- ZnMe2 adsorbed on hydroxylated monoclinic ZrO2(-111), with 4.5 bridging OH per nm², molecular adsorbate, areal density 0.75 nm⁻²: r2SCAN+rVV10 (remark: a bond of the surface opens) shortest bond from adsorbate C to surface Zr 2.67 Å, shortest bond from adsorbate Zn to surface O 2.08 Å, largest change in Zn-C bond length on adsorption 0.132 Å